{"formula": "RhCl(PF₃)₂ on the (211) surface of rhodium precovered with 4.5 silicon atoms per nm²", "case": "A = 1.78 nm²", "xc": "r2SCAN+rVV10//rev-vdW-DF2", "remark": "the same calculation in rev-vdW-DF2 missed its lab check on clean surfaces; a bond is so stretched that an adsorbate may be little more than its pieces; it may split as it lands; the slab's lower magnetic state isn't used", "adsorption energy, with more negative values meaning stronger binding [eV]": -4.70}